Computed values

Ge$_3$O$_4$Zn in Pmm2, #25 by SevenNet-0 (machine-learned potential) (remark: doubtful: it includes the strain energy of another functional's geometry) → formation energy -1.15 eV per atom
O$_6$SW in R-3, #148 by DFT (LDA) → hole mass (harmonic mean over directions) 2.785 m_e, shear modulus (Hill average) 149.4 GPa, Young's modulus (Hill average) 329.5 GPa, highest zone-centre vibration of the computed cell 991.0 cm⁻¹, Poisson's ratio (Hill average) 0.103, longitudinal speed of sound in a polycrystal 7.076 km/s